Simulation summary

## Hf<sub>2</sub>C (space group #164)
hybrid DFT (HSE06) results
formation enthalpy: -0.73 eV/atom

## TaNb<sub>3</sub>C<sub>2</sub>N<sub>2</sub> (space group #187)
RPA@r2SCAN results
formation enthalpy: -0.90 eV/atom

## TaPt (space group Pmma)
PET-OMAD-S (machine-learned potential) results
formation enthalpy: -0.66 eV/atom

## Mg3ZnSe4 (space group Cm)
DFT (PBEsol) results
formation enthalpy: -1.07 eV/atom

## TiRh<sub>2</sub> (space group #65)
DFT (PBEsol) results
formation enthalpy: -0.72 eV/atom

## ZrZnAg (space group P4/nmm)
SCAN+rVV10 results
formation enthalpy: -0.13 eV/atom

## CaSiF6 (space group R-3)
DFT (PBEsol) results
formation enthalpy: -3.53 eV/atom
experiment: CaSiF6 (tetragonal): formation enthalpy -2824 kJ/mol (298.15 K)

## BaCaSr4In2O2 (space group I4/mmm)
hybrid DFT (HSE06) results
formation enthalpy: -1.31 eV/atom

## Pd<sub>5</sub>Ga (space group #189)
WC results
remark: doubtful: it includes the strain energy of another functional's geometry
formation enthalpy: -0.32 eV/atom

## half-Heusler HfPtGe (space group F-43m)
hybrid DFT (HSE06) results
formation enthalpy: -1.15 eV/atom

## VCoSi (space group P-62m)
SCAN results
remark: doubtful: it includes the strain energy of another functional's geometry
formation enthalpy: -0.54 eV/atom

## Ru<sub>2</sub>ZnAl<sub>3</sub> (space group #65)
DFT-LDA results
remark: doubtful: it includes the strain energy of another functional's geometry
formation enthalpy: -0.52 eV/atom